cubic ordered Sc0.25Al0.75N (No. 221) by DFT-HSE06 => net magnetization 0.00 μ_B/atom
cubic Ru9Zn7Sb8(110) (No. 225) by RPBE => RPBE adsorption energy of S -1.91 eV
hexagonal Co2Ir3(0001) (No. 194) by DFT-r2SCAN => E_vac − EF 5.35 eV
Ta6CN (P-31c) by DFT-r2SCAN => calculated energy gap 0.00 eV
monoclinic Sr8Cu4(AsO4)7(CO3)F (No. 6) by r2SCAN+U => modulus of elasticity in shear 21 GPa, elastic modulus (E) 56 GPa
Hf3TeSe5 (P31m) by r2SCAN+rVV10 => modulus of elasticity in shear 23 GPa, elastic modulus (E) 56 GPa
orthorhombic Sc2Hf2TaSi3 (No. 63) by DFT-PBEsol => ΔHf -0.71 eV atom⁻¹
orthorhombic Ti2TaC3 (No. 71) by DFT-r2SCAN => net magnetization 0.00 μ_B/atom